DFT results

At the r²SCAN ΔSCF on r²SCAN+rVV10 geometries level, a Si atom (in C3H7ClSi; bonded to C and Cl, and to 2 O of the surface) of the adsorbed product of the step O-H* + O-Si(nPr)Cl2* → (O)2Si(nPr)Cl* + HCl (earlier: Si(nPr)Cl3 binds at O-H and loses Cl as HCl) on am-SiO2 with a surface OH concentration of 4.1 per nm² (0.69 nm⁻² coverage) (remark: not checked against measurements; one small patch, and a learned potential made the glass; the surface is metastable, as it has a lower form; the product may have lower forms) shows a core-level Si 2p3/2 binding-energy shift (relative to Si bonded to C and 3 Cl in gaseous Si(nPr)Cl3) of -0.40 eV, an initial-state part of the Si 2p3/2 shift (relative to Si bonded to C and 3 Cl in gaseous Si(nPr)Cl3) of -0.09 eV and a final-state (screening) part of the Si 2p3/2 shift (relative to Si bonded to C and 3 Cl in gaseous Si(nPr)Cl3) of -0.31 eV. At the B2GP-PLYP-D3(BJ)//ωB97X-D3(BJ) level, the gas-phase dissociative ionization e⁻ + CoCp(C2H4)2 → CoCp(C2H4) + C2H4⁺ + 2 e⁻ (remark: not checked against measurements; the double hybrid and the other functionals disagree; spin-contaminated) shows a thermochemical threshold Eth(0 K) of 12.39 eV. At the LAK on r²SCAN geometries level, an In atom (bonded to 7 O; 3.51 Å from the defect) at an O vacancy holding two H (charge 0; as two H on metals; the missing O was bonded to 4 In; nearest metals In at 2.1 Å, In at 2.4 Å, In at 2.7 Å, In at 2.8 Å and In at 3.5 Å) in amorphous In2O3 (remark: such values missed their lab check, which had only other elements; a learned potential made the glass; includes a lasting rearrangement of the glass) shows a ¹¹⁵In NQCC (C_Q) of -52 MHz. At the ωB97X-D3(BJ) level, gaseous GeH(OH)⁺ (doublet, cation of: hydrido(hydroxo)germanium) shows a vibrational zero-point energy of 0.522 eV. At the ωB97M(2)//PBE0-D3(BJ) level, the gas-phase reaction Al(CH3CH(CH2)CH3)2(MeCp) → Al(CH3CH(CH2)CH3)(MeCp)(CH3) + CH3CHCH2 (remark: not checked against measurements) shows a 298 K enthalpy of reaction of 84.0 kJ/mol. According to rev-vdW-DF2, cyclo[CH(SiH2)CHCHCHCH] adsorbed on Sc/Si-terminated ScSi(010) (axes c < a < b) (remark: the program warned about an electronic state) has a q_Bader(ads) of -0.90 e, a work-function difference between the surface with and without the adsorbate, one adsorbate per 1.16 nm² of 0.25 eV and a highest adsorbate normal-mode frequency (harmonic approximation) of 3113 cm-1. According to CCSD(T)//ωB97X-D3(BJ), dissociative electron attachment to gas-phase Ru(CO)(N2) producing Ru(CO)⁻ and N2 (remark: not checked against measurements; spin-contaminated) has a thermochemical threshold Eth(0 K) of -0.53 eV. At the PBEsol ΔSCF on r²SCAN+rVV10 geometries level, a Hf atom (in C6H18HfN3; bonded to 3 N, and to 2 N of the surface) of the adsorbed product of the step N-H* + Hf(NMe2)4 → N-Hf(NMe2)3* + HNMe2 on (10-10) surface of β-Si3N4 with NH2 and NH coverages of 4.5 and 4.5 nm⁻² (0.76 nm⁻² coverage) (remark: not checked against measurements; the product may have lower forms; less sure for a transition metal in a compound) shows a Hf 4f7/2 chemical shift ΔEB relative to Hf with 4 N nearest neighbours in Hf(NMe2)4 vapour of -0.98 eV. At the LAK on r²SCAN geometries level, an In atom (bonded to 6 O; to 5 O without the defect; 3.73 Å from the defect) at an O vacancy (charge 0; the missing O was bonded to 3 In; nearest metals In at 1.7 Å, In at 2.1 Å, In at 2.1 Å, In at 3.1 Å and In at 3.6 Å) in a-In–Ga–Zn–O with cation ratio In:Ga:Zn = 10:1:1 (remark: such values missed their lab check, which had only other elements; a learned potential made the glass) shows a ¹¹⁵In NQCC (C_Q) of 254 MHz. According to BEEF-vdW on rescaled rev-vdW-DF2 geometries, Zn-doped Ir(111) (one substitutional Zn in the topmost layer) (remark: the same calculation in rev-vdW-DF2 missed its lab check on pure metals) has a Zn-for-Ir substitution energy vs. solid zinc and iridium of -0.76 eV and a segregation energy relative to the equivalent site 4.4 Å below the surface (negative if this site is favored) of -0.91 eV. According to RPBE//r²SCAN+rVV10, an inhibitor layer of 1,3-dimethylimidazol-2-ylidene (bound by IMe → C5H7N2* + ½ H2) on clean (0001) surface of ruthenium (A = 1.57 nm² per cell) (remark: r2SCAN+rVV10 missed its lab check on layers' densities and losses) has a maximum coverage before sites run out or added molecules gain over 2.0 eV less than the first of 3.2 molecules per nm². At the ωB97M-V//r²SCAN+rVV10 level, BCl3/MgO(100), clean surface (undissociated, 0.71 molecules/nm²) (remark: not checked against measurements; a bond of the surface opens) shows an E_ads (negative for stable adsorption) of -2.32 eV. According to PBE0-D3(BJ)//ωB97X-D3(BJ), gaseous Ni(O2CH)2 (name: bis(formato)nickel) (remark: the singlet is spin-contaminated, so the true gap may differ much; a ground state's spin is unsure) has a singlet–triplet splitting ΔEST (singlet minus triplet, no ZPE) of 0.10 eV. At the DFT-r2SCAN level, an interstitial N2 molecule in amorphous InGaZnO4 of low density (5.24 g/cm³) (charge 0, as an N2 molecule, with N bonded to no metal, and N bonded to no metal) (remark: a learned potential made the glass) shows an interatomic distance in the N–N bond of 1.093 angstrom, a wavenumber of the highest harmonic normal mode of the defect in a frozen host of 2423 cm-1 and a Bader charge averaged over those N atoms of -0.01 e. According to PBEsol on HSE06 geometries, the Ta(i) defect in 4H-SiC (4H polytype, charge 0, spin 1/2, about C3v symmetry, nucleus: C with 4 Si at 1.79 to 2.00 Å and 1 Ta at 2.20 Å, 2.2 Å from the atom with the most spin, mean of 3 alike) has an isotropic ¹³C hyperfine coupling constant of 4.03 MHz, an anisotropic ¹³C HFC A_aniso (A∥ = A_iso + 2A_aniso) of 4.28 MHz and a net spin within the atom's Voronoi cell of 0.065 electrons. According to a mean-field microkinetic model on optB88-vdW//rev-vdW-DF2 (worse than guessing on published processes), thermal ALD of Al3Ta on Al-terminated Al3Ta(110) using Ta(CH3)3Cl2, Al(CH3)3 and H2 in sequence (doses: 10 Pa for 2 s then 100 Pa for 10 s then 100 Pa for 10 s, with 5 s purges) (remark: this model missed its lab check; growth from the precursor alone may be false; the model has no sink for the precursor's carbon, so any that stays limits growth; saturation is unsure, as dense layers rebuild the surface; no growth of Al3Ta, with solid TaC favoured; that may be false, as this functional puts deposition too far uphill) has a net GPC (Al, 100 °C) of 0.00 atoms/nm², a net GPC (Ta, 100 °C) of 0.00 atoms/nm², a net GPC (Al, 200 °C) of 0.00 atoms/nm² and a net GPC (Ta, 200 °C) of 0.00 atoms/nm². At the ωB97M-V//ωB97X-D3(BJ) level, the gas-phase ion-pair formation e⁻ + Zn(allyl)Me → ZnMe⁺ + allyl⁻ + e⁻ (remark: not checked against measurements) shows a thermochemical threshold Eth(0 K) of 9.22 eV. At the r²SCAN+rVV10 level, a freestanding ZrO2 membrane with (-111) faces and 5 cation layers, derived from the monoclinic P21/c polymorph (per face and per 44 Å² cell: 2 O exchanged, each for 2 F) (remark: not checked against measurements) shows an average cation Bader charge in cation layer 1 (counted from the surface with the higher vacuum level) of 2.70 e, an average cation Bader charge in cation layer 2 (counted from the surface with the higher vacuum level) of 2.67 e, an average cation Bader charge in cation layer 3 (counted from the surface with the higher vacuum level) of 2.67 e, an average cation Bader charge in cation layer 4 (counted from the surface with the higher vacuum level) of 2.67 e and an average cation Bader charge in cation layer 5 (counted from the surface with the higher vacuum level) of 2.72 e. According to ωB97M-V//ωB97X-D3(BJ), the gas-phase dissociative ionization e⁻ + Cu(acac)(PF3) → Cu(acac) + PF3⁺ + 2 e⁻ (acac: acetylacetonato) (remark: not checked against measurements) has a thermochemical threshold Eth(0 K) of 12.72 eV. At the PBEsol ΔSCF on r²SCAN+rVV10 geometries level, a surface Co atom (bonded to 7 Si, and to Si of the adsorbate; 0.5 Å below the adsorbate-free surface's top heavy atom) beside reacted SiH2I2 (split into SiH2 (on Co and Si) and 2 × I (on Co and Si)) on adsorbate-free (111) surface of CoSi2 with Si/Co/Si as its top three atomic layers (0.91 nm⁻² coverage) (remark: its lab check passed, but had no case like this; other products may be lower) shows a XPS chemical shift of Co 2p3/2 from the substrate component of 0.00 eV. At the ωB97M-V//ωB97X-D3(BJ) level, the gas-phase ion-pair formation e⁻ + TaF5(NMe3) → TaF4(NMe3)⁺ + F⁻ + e⁻ (remark: not checked against measurements) shows a thermochemical threshold Eth(0 K) of 9.05 eV. At the a collision-limit estimate on CCSD(T)//PBE0-D3(BJ) level, the gas-phase reaction BMe2(OiPr) → BMe(OiPr) + Me (remark: not checked against measurements) shows a common logarithm of an upper bound on the high-pressure-limit rate constant in s⁻¹ at 200 °C of -28.0, a common logarithm of an upper bound on the high-pressure-limit rate constant in s⁻¹ at 300 °C of -19.9 and a common logarithm of an upper bound on the high-pressure-limit rate constant in s⁻¹ at 400 °C of -14.2. According to DFT-r2SCAN, Mo (#229) (biaxial tension, εxx = εyy, σzz = 0, z ⊥ (111)) (remark: past the first instability in r2SCAN) has a Mo–Mo distance for the most elongated neighbor pair under 6% biaxial strain of 2.862 angstrom, a Mo–Mo distance for the most elongated neighbor pair under 8% biaxial strain of 2.909 angstrom, a Mo–Mo distance for the most elongated neighbor pair under 10% biaxial strain of 2.955 angstrom, a Mo–Mo distance for the most elongated neighbor pair under 12% biaxial strain of 3.002 angstrom, a Mo–Mo distance for the most elongated neighbor pair under 14% biaxial strain of 3.049 angstrom and a Mo–Mo distance for the most elongated neighbor pair under 16% biaxial strain of 3.097 angstrom. At the DFT-r2SCAN level, Pt2CuIn (#123) (remark: not checked against measurements) shows a square of the intraband plasma energy along the a axis of 21.3 eV² and a squared Drude plasma frequency (ħω_p)² along c of 39.0 eV².